Task: estimate the PBE result for Hf8Al4CN3 (P-3m1).
Answer: density of states within about 0.4 eV of the Fermi level 0.332 states/eV per atom

Task: estimate the WC result for hexagonal Re2Hf (P63/mmc).
Answer: density of states within about 0.4 eV of the Fermi level 0.854 states/eV per atom